Calculated properties

| Formula | Symmetry | Method | Bare plasma frequency ωpl [eV] | vF,rms [×10⁵ m/s] | Figure of merit ρ0λ [×10⁻¹⁶ Ω m²] | Lowest plasma frequency ωp [eV] | Largest principal plasma frequency [eV] | Resistivity × MFP along the best axis [×10⁻¹⁶ Ω m²] |
|---|---|---|---|---|---|---|---|---|
| intermetallic Ba12Rh2Ag5 | C2/m, no. 12 | DFT (r2SCAN) | 1.54 | 2.52 | 56.3 | 1.47 | 1.63 | 49.6 |
| intermetallic Sc2ZrAu6 | C2/m, no. 12 | DFT (r2SCAN) | 2.90 | 4.19 | 26.7 | 2.34 | 3.28 | 22.0 |
| Th4Si3S | I4/mmm, no. 139 | DFT (r2SCAN) | 3.34 | 5.36 | 24.2 | 2.93 | 3.53 | 21.7 |
| TiAs2Te6 | C2/m, no. 12 | r2SCAN+rVV10 | 3.52 | 5.58 | 24.0 | 2.24 | 4.72 | 14.2 |
| intermetallic YZr5Zn6 | Immm, no. 71 | DFT (r2SCAN) | 2.64 | 3.05 | 22.8 | 2.46 | 2.82 | 20.8 |
| intermetallic Zr4Fe5Al | P4/mmm, no. 123 | DFT (r2SCAN) | 2.89 | 3.84 | 24.5 | 1.50 | 3.38 | 18.3 |
| Ni6GeS2 | I4mm, no. 107 | DFT (r2SCAN) | 2.23 | 2.16 | 24.1 | 0.87 | 2.66 | 17.1 |
| ZrNb5Ru6 | P2/m | DFT (r2SCAN) | 3.65 | 3.76 | 15.6 | 3.19 | 3.92 | 13.2 |
| intermetallic La3RhIn3Pb2 | P-62m, no. 189 | DFT (r2SCAN) | 2.53 | 3.91 | 30.9 | 2.23 | 3.05 | 19.2 |
| intermetallic Zn7Ga3 | P-1, no. 2 | DFT (r2SCAN) | 7.96 | 12.3 | 10.2 | 6.30 | 9.26 | 7.97 |
| intermetallic TiNb | P21/m, no. 11 | DFT (r2SCAN) | 3.25 | 2.27 | 11.8 | 2.97 | 3.56 | 10.3 |
| intermetallic La2PdSn8 | P4/mmm, no. 123 | DFT (r2SCAN) | 4.63 | 6.23 | 15.9 | 3.96 | 4.93 | 14.9 |
| intermetallic Sr3Zn2Ga4 | P-6m2, no. 187 | DFT (r2SCAN) | 3.59 | 4.89 | 23.2 | 0.78 | 4.36 | 16.1 |
| ScPd5Al2 | I4/mmm | DFT (r2SCAN) | 4.04 | 6.44 | 20.8 | 3.24 | 4.38 | 17.5 |
| strontium iridium nitride (SrIrN) | P42/mmc, no. 131 | DFT (r2SCAN) | 5.54 | 9.16 | 14.9 | 1.25 | 6.72 | 10.1 |
| lanthanum indium sulfide (LaIn2S4) | Cmcm, no. 63 | DFT (r2SCAN) | 2.81 | 5.40 | 35.0 | 0.86 | 3.62 | 22.4 |